{"compound": "non-crystalline SiO2 carrying 4.1 OH per nm² of surface", "system": "C atom (in a molecule with no bond to the surface; bonded to 2 H, O and C) of intact adsorbed BuOH, coverage 0.69 per nm²", "method": "PBEsol ΔSCF on r2SCAN+rVV10 geometries", "remark": "not checked against measurements; one small patch, and a learned potential made the glass; the surface is metastable, as it has a lower form", "core-level C 1s binding-energy shift (relative to C bonded to 2 H, O and C in gaseous BuOH) [eV]": -0.21}
{"compound": "hydroxylated monoclinic HfO2(-111) surface (2.3 terminal OH/nm², 2.3 bridging OH/nm²)", "system": "C atom (bonded to 3 F and C) of intact adsorbed CF3COOH, coverage 0.76 per nm²", "method": "HSE06 ΔSCF on r2SCAN+rVV10 geometries", "remark": "not checked against measurements; at best metastable, as a reacted form is lower; a bond of the surface opens", "C 1s CLS vs. the C site with 3 F and one C as bonded neighbors in gas-phase CF3COOH [eV]": -2.30}
{"compound": "bare Ru(0001)", "system": "C atom (bonded to 2 H, O and C; one of 4 alike) of intact adsorbed Si(OEt)4, coverage 0.99 per nm²", "method": "r2SCAN ΔSCF on r2SCAN+rVV10 geometries", "remark": "not checked against measurements; the hole is probably overscreened in this small cell", "core-level C 1s binding-energy shift (relative to C bonded to 2 H, O and C in gaseous Si(OEt)4, after adding the adsorbate-free surface's work function) [eV]": -0.09, "final-state (screening) part of the C 1s shift (relative to C bonded to 2 H, O and C in gaseous Si(OEt)4, after adding the adsorbate-free surface's work function) [eV]": -2.36}
{"compound": "non-crystalline Al2O3 carrying 7.2 OH per nm² of surface", "system": "C atom (in C3H9Si; bonded to 3 H and Si; one of 3 alike) of the adsorbed product of the step O-H* + SiMe3(NMe2) → O-SiMe3* + HNMe2, coverage 0.90 per nm²", "method": "r2SCAN ΔSCF on r2SCAN+rVV10 geometries", "remark": "not checked against measurements; one small patch, and a learned potential made the glass; the surface is metastable, as it has a lower form; the product may have lower forms", "C 1s core-level shift (CLS) from the C site with 3 H and one Si as nearest neighbors in an isolated DMATMS molecule [eV]": -1.05, "initial-state C 1s CLS (ref.: C bonded to 3 H and Si in gas-phase DMATMS) [eV]": -0.27, "final-state (relaxation) part of the C 1s binding-energy shift vs C bound to 3 H and one Si in gaseous (dimethylamino)trimethylsilane [eV]": -0.78}
{"compound": "clean a-InGaZnO4 slab", "system": "C atom (bonded to 3 H and C; C-C 1.52 Å) of intact adsorbed SiH3(NiPr2), coverage 0.86 per nm²", "method": "HSE06 ΔSCF on r2SCAN+rVV10 geometries", "remark": "not checked against measurements; one small patch, and a learned potential made the glass; partly dissociated, with a bond stretched by over 18%; at best metastable, as a reacted form is lower; a bond of the surface opens", "C 1s CLS vs. the C site with 3 H and one C as bonded neighbors in gas-phase SiH3(NiPr2) [eV]": 0.91}
{"compound": "Mo(110) surface with a 1/2 ML (2×1) oxygen overlayer in threefold sites", "system": "C atom (in C6H18N3Ti; bonded to 3 H and N; one of 6 alike) of the adsorbed product of the step Ti(NMe2)4 → Ti(NMe2)3* + NMe2*, coverage 0.89 per nm²", "method": "PBEsol ΔSCF on r2SCAN+rVV10 geometries", "remark": "not checked against measurements; the product may have lower forms", "C 1s core-level shift (CLS) from C bonded to 3 H and one N in an isolated TDMAT molecule, referred to the vacuum level by adding the adsorbate-free slab's work function [eV]": -0.38}